Simulation summary

| formula | symmetry | method | calculated smallest direct gap [eV] |
|---|---|---|---|
| orthorhombic ordered AlP0.2Sb0.8 | Imm2 | PBEsol+D3(BJ) | 0.704 |
| hexagonal RbCdCl3 | P63/mmc | ωB97X | 9.695 |